DFT results

rhombohedral LaAlO3 (R-3c), Ca on La's site next to interstitial H, charge 0, C1 symmetry by PBEsol at r2SCAN's lattice -> H–O bond length at the defect 1.010 Å, d(H···O) from the defect H to the closest acceptor it faces 1.678 Å
antiferrodistortive SrTiO₃, H in an interstitial position, charge +1, C1 symmetry, nearly C2v by PBEsol at r2SCAN's lattice (remark: the perfect host has unstable modes in r2SCAN) -> H–O bond length at the defect 0.989 Å, d(H···O) from the defect H to the closest acceptor it faces 2.153 Å
hafnium zirconium oxide (HfZrO₄) (Pc, monoclinic), Ti-H pair (Ti_Hf–Hᵢ), polar orthorhombic phase, alternating Hf and Zr (001) layers, charge state 0, C1 symmetry by PBEsol at r2SCAN's lattice -> H–O bond length at the defect 0.988 Å, d(H···O) from the defect H to the closest acceptor it faces 2.069 Å